First-principles data

We ran rev-vdW-DF2 on H2(ads) on Ru(10-15) at a preadsorbed TMM coverage of 3.0 nm⁻² (1.35 nm² cell, tmm: trimethylenemethane) (remark: this method missed its lab check on clean surfaces; it may split as it lands; the search may have missed a lower arrangement of the layer) and found that its change in adsorption energy from the clean surface (positive if weaker) is 0.28 eV. We ran rev-vdW-DF2 on Ir(CH2CHCH2)3* on CH3C-precovered Ir(111), 5.0 CH3C nm⁻² (1.61 nm² of surface per periodic cell) (remark: this method missed its lab check on clean surfaces; it binds differently on the clean surface) and found that its change in adsorption energy from the clean surface (positive if weaker) is 0.73 eV. We ran RPBE//rev-vdW-DF2 on MoO2Br2 adsorbed on Mo(110) precovered with 23.2 B per nm² (1.12 nm² cell) (remark: the same calculation in rev-vdW-DF2 missed its lab check on clean surfaces; a ligand has nearly left the adsorbed molecule; it may split as it lands) and found that its change in adsorption energy from the clean surface (positive if weaker) is 2.86 eV.